wurtzite GaN [P63mc], interstitial H, charge 0, spin 1/2, about C3v symmetry, nucleus: N with 4 Ga at 1.94 to 1.98 Å and 1 H at 2.14 Å, 2.14 Å from the atom with the most spin, mean of 3 alike / r2SCAN on HSE06 geometries (remark: this charge is never the stable one; in a test radical the isotropic part was over 25% off the all-electron value) / isotropic part of the nitrogen-14 hyperfine tensor: 19.7 MHz / ¹⁴N anisotropic hyperfine constant b (A∥ = a + 2b): 3.37 MHz
beta-silicon nitride, Pt_i center, charge +1, spin 1/2, about Ci symmetry, nucleus: N with 3 Si at 1.74 to 1.75 Å, 2.67 Å from the atom with the most spin, mean of 2 alike / r2SCAN on HSE06 geometries (remark: in a test radical the isotropic part was over 25% off the all-electron value) / isotropic part of the nitrogen-14 hyperfine tensor: -1.92 MHz / ¹⁴N anisotropic hyperfine constant b (A∥ = a + 2b): -0.28 MHz
wurtzite aluminum nitride [P6_3mc, No. 186], Al_N center, charge 0, spin 1, about C3v symmetry, nucleus: N with 4 Al at 1.87 to 1.92 Å, 3.17 Å from the atom with the most spin, mean of 6 alike / r2SCAN on HSE06 geometries (remark: in a test radical the isotropic part was over 25% off the all-electron value) / isotropic part of the nitrogen-14 hyperfine tensor: 9.79 MHz / ¹⁴N anisotropic hyperfine constant b (A∥ = a + 2b): 1.63 MHz
sinoite (disilicon dinitride oxide), (V_O–N_O) defect complex, charge +2, spin 1/2, about Cs symmetry, nucleus: N with 3 Si at 1.71 to 1.73 Å, 2.67 Å from the atom with the most spin, mean of 2 alike / DD-PBE0 on HSE06 geometries / isotropic part of the nitrogen-14 hyperfine tensor: 8.98 MHz / ¹⁴N anisotropic hyperfine constant b (A∥ = a + 2b): 2.84 MHz / ¹⁴N nuclear quadrupole coupling constant: -2.01 MHz / net spin within the atom's Voronoi cell: 0.048 electrons